Simulation summary

We ran r2SCAN+D3(BJ)-ATM on Bi2 Ca1 Mg1 N6 Zn2 (space group P1) and found that its energy of mixing ΔE_mix (reference states: CaMg₃Bi₂N₆ and CaZn₃Bi₂N₆, both in space group P1) is -1.642 meV atom⁻¹.